According to HSE06, a N atom occupying an O lattice site paired with a Zn atom occupying a Sn lattice site in cassiterite (tin dioxide) (charge +2, spin 1/2, about C1 symmetry, nucleus: Zn with 3 O at 1.86 to 1.91 Å and 1 N at 2.17 Å, part of the defect, 2.17 Å from the atom with the most spin) (remark: the isotropic part lacks core polarization) has an isotropic ⁶⁷Zn hyperfine coupling a of 0.88 MHz and an axial ⁶⁷Zn hyperfine coupling b (A∥ = a + 2b) of 4.73 MHz. According to HSE06, a Zn atom occupying an Al lattice site paired with a Zr atom occupying an Al lattice site in α-alumina (space group No. 167) (charge -1, spin 1/2, about C1 symmetry, nucleus: Zn with 6 O at 1.91 to 2.24 Å, part of the defect, 2.82 Å from the atom with the most spin) (remark: the isotropic part lacks core polarization) has an isotropic ⁶⁷Zn hyperfine coupling a of 0.29 MHz and an axial ⁶⁷Zn hyperfine coupling b (A∥ = a + 2b) of 0.39 MHz. According to HSE06, an Ag atom occupying a Zn lattice site paired with interstitial Li in B4 zinc oxide (charge +1, spin 1/2, about Cs symmetry, nucleus: Zn with 4 O at 1.94 to 2.03 Å, 2.79 Å from the atom with the most spin) (remark: the isotropic part lacks core polarization) has an isotropic ⁶⁷Zn hyperfine coupling a of -10.5 MHz and an axial ⁶⁷Zn hyperfine coupling b (A∥ = a + 2b) of -1.22 MHz. According to DD-PBE0 on HSE06 geometries, a Si atom occupying an Al lattice site paired with a Zn atom occupying an Al lattice site in wurtzite aluminum nitride (space group No. 186) (charge +1, spin 1/2, about C1 symmetry, nucleus: Zn with 4 N at 1.95 to 2.22 Å, part of the defect, 2.22 Å from the atom with the most spin) (remark: the isotropic part lacks core polarization) has an isotropic ⁶⁷Zn hyperfine coupling a of -52.8 MHz and an axial ⁶⁷Zn hyperfine coupling b (A∥ = a + 2b) of 8.80 MHz.